Task: estimate the GGA-PBE result for nitratine (NaNO3) [R-3c].
Answer: ΔHf -0.95 eV per atom
In experiments on it, the formation enthalpy is -468 kJ/mol (298 K).